Al₃B₃N₄As₂ (space group P3m1)
functional: rev-vdW-DF2
energy of formation: -0.5 eV/atom

AsTe (space group Fm-3m), strained +3.6% in shear between [001] and [110]
functional: SCAN
density of states within about 0.2 eV of the Fermi level: 0.484 states/eV per atom
mean Fermi velocity: 16.16 10⁵ m/s